First-principles data

r²SCAN+rVV10 run on Bi2S2Te(11-20) slab in #160 finished: surface energy = 0.55 J/m^2
r2SCAN run on α'-Sr2SiO4 in Pnma, (010) surface finished: surface energy = 0.93 J/m^2
r²SCAN+rVV10 run on ordered In0.5Ga0.5Te(10-11) slab in #160 (remark: may be polar) finished: surface energy = 0.29 J/m^2
r2SCAN run on GePt3Sn5(105) slab in #119 finished: surface energy = 0.68 J/m^2
r2SCAN run on Au2Si2Sm(112) slab in #139 finished: surface energy = 1.10 J/m^2
r2SCAN run on PbPt8(100) slab in #139 finished: surface energy = 1.45 J/m^2
r2SCAN run on B8Hf3Mg(30-31) slab in #191 finished: surface energy = 3.07 J/m^2
r²SCAN+U run on Ca4Fe14O25(0001) slab in #150 (remark: may be polar) finished: surface energy = 1.32 J/m^2
r2SCAN run on InOs3Sc4(310) slab in #123 finished: surface energy = 1.88 J/m^2
r2SCAN run on AsLa3S3(02-21) slab in #161 (remark: may be polar) finished: surface energy = 0.81 J/m^2
r²SCAN+rVV10 run on BiLuNa2Te4(0001) slab in #166 finished: surface energy = 0.47 J/m^2
r2SCAN run on TiGeF6 in P1, (100) surface (remark: perhaps lowered by a distortion) finished: surface energy = 0.30 J/m^2
r²SCAN+rVV10 run on B2O6S(010) slab in #14 finished: surface energy = 0.32 J/m^2
r2SCAN run on BaSrPd4Si4 in P4/mmm, (001) surface finished: surface energy = 0.84 J/m^2
r2SCAN run on Bi6O12Ru(20-1) slab in #2 finished: surface energy = 0.45 J/m^2
r2SCAN run on Ti2CoAl3 in P4/mmm, (001) surface finished: surface energy = 2.20 J/m^2
r²SCAN+rVV10 run on niobium oxytriiodide(40-1) slab in #5 finished: surface energy = 0.16 J/m^2
r2SCAN run on Ag32AuF40Li7(100) slab in #75 finished: surface energy = 0.43 J/m^2
r2SCAN run on Hf7N10Sc(221) slab in #1 finished: surface energy = 1.38 J/m^2
r2SCAN run on Hf4LiO39ScZr15(010) slab in #1 (remark: may be polar) finished: surface energy = 1.34 J/m^2
r2SCAN run on AlNY2(110) slab in #63 finished: surface energy = 1.27 J/m^2
r2SCAN run on Ac3S4(100) slab in #220 finished: surface energy = 0.68 J/m^2
r²SCAN+U run on scheelite-type yttrium orthovanadate(112) slab in #88 finished: surface energy = 1.03 J/m^2
r²SCAN+rVV10 run on Hg5In2S8(100) slab in #119 finished: surface energy = 0.45 J/m^2